According to PBEsol, AgCd3Ta6 (Amm2) has a bulk modulus of 140 GPa.
According to rVV10, TiSTe (R-3m) has a bulk modulus of 34 GPa.
According to EAM (force field), Ag4Pt4Pd (I4/mmm) has a bulk modulus of 204 GPa.
According to EAM (force field), AuAgPt2Zr8 (I4/mmm) has a bulk modulus of 119 GPa.